compound	symmetry	method	result	experiment
P5N5Br10	P-1	r2SCAN+rVV10	E_hull 0.0 meV atom⁻¹; E_coh 3.23 eV atom⁻¹; density 3.33 g/cm³	P5N5Br10 (Pnma): density = 3.182 g/cm³ (single crystal, X-ray)
tetragonal Ti4RhPd3	P4/mmm, No. 123	r²SCAN	G 62.5 GPa; tensile modulus 167 GPa; negative ratio of transverse to axial strain 0.34; density 8.33 g/cm³; bulk modulus B 173 GPa; universal anisotropy index (5G_V/GR + KV/KR − 6) 0.76	-
hexagonal Nb4SnC2As	P-6m2, No. 187	r²SCAN	interband imaginary permittivity ε″ at 0.5 eV 64; interband imaginary permittivity ε″ at 0.75 eV 57; interband imaginary permittivity ε″ at 1 eV 29; interband imaginary permittivity ε″ at 1.25 eV 27; interband imaginary permittivity ε″ at 1.5 eV 27; interband imaginary permittivity ε″ at 2 eV 20	-
monoclinic ZrV2Ni4As4	Pm, No. 6	HSE	calculated bandgap energy 0.00 eV	-